Calculated properties

Formula  System  Method  H-Cl distance at the transition state (a bond that the reaction forms) [Å]  Al-O distance at the transition state (a bond that the reaction forms) [Å]  O-H distance at the transition state (a bond that the reaction breaks) [Å]  Al-Cl distance at the transition state (a bond that the reaction breaks) [Å]
α-cristobalite SiO2(101) with 4.9 single silanols per nm²  reaction O-AlCl2* + H2O2 → O-AlCl(OOH)* + HCl (co-reactant's ligand exchange; following O-H* + AlCl3 → O-AlCl2* + HCl; the grafted Al is bonded to one O and one OH of the surface), 1.63 nm² cell  r2SCAN+rVV10  1.79  1.87  1.04  2.94